Calculations on a Si atom (bonded to 3 O at 1.61 to 1.63 Å and 1 Si at 2.49 Å; 1.4 Å from the defect's centre; 4.6 Å into the amorphous SiO2 from the interface) at an O vacancy (charge 0; 3.9 Å into the amorphous SiO2 from the interface) in a stack of 4H-SiC(11-20)/SiO2 interface structure with r²SCAN ΔSCF on HSE06 geometries (remark: atoms' shifts narrowly missed their lab check; one small model of the interface; the frozen core made Si's shifts 12% too large in test molecules) yield a core-level Si 2p binding-energy shift (relative to the same atom without the defect) of -0.58 eV.
Calculations on a Si atom (bonded to 3 O at 1.59 to 1.89 Å and 1 Si at 2.35 Å; 3.3 Å from the defect's centre; 0.6 Å into the amorphous SiO2 from the interface) at a Si dangling bond (backed by three O) (charge +1; 1.0 Å into the amorphous SiO2 from the interface) in a stack of SiO2/Si(111) (model 2) with HSE06 ΔSCF (remark: atoms' shifts narrowly missed their lab check; one small model of the interface; the frozen core made Si's shifts 12% too large in test molecules) yield a core-level Si 2p binding-energy shift (relative to the same atom without the defect) of 1.24 eV.